Formula	Space group	Case	experiment	Functional	Strong-absorption onset (α = 10 μm⁻¹) [eV]	Reflectivity R(λ = 589 nm) [%]	Refractive index at a wavelength of 589 nm	Absorption index k at 589 nm	Refractive index at a wavelength of 193 nm	Absorption index k at 193 nm
CdI3	C2	+2.4% biaxial strain in the (100) plane, other dimensions held	-	r2SCAN	2.550	19.37	2.572	0.002	2.060	0.823
CdCu2SiTe4	Fmm2	-	-	r2SCAN	1.655	31.27	3.250	0.924	1.681	2.043
lead cadmium sulfide Pb3CdS4	P-43m	-	-	evGW0@PBEsol	2.643	23.84	2.908	0.013	1.420	2.039
Sr2SH2	P-3m1	+2.25% shear strain between [1-100] and [0001]	-	sX-LDA	3.717	12.19	2.072	0.000	2.246	1.165
calcium titanium niobium oxide CaTiNb2O8	I-4m2	-	-	HSE06	4.355	13.43	2.157	0.000	2.387	0.595
Ag3K3SbAs	R3m	-	-	r2SCAN	1.939	35.31	3.808	0.654	1.038	1.115
ZnGeP2	Aem2	-	ZnGeP2 (chalcopyrite, I-42d): refractive index = 3.1 (mid-infrared)	sX-LDA	2.265	35.08	3.865	0.383	1.788	2.638
Mg2HgZnS4	Cm	-	-	LDA	2.743	22.14	2.743	0.284	2.206	1.716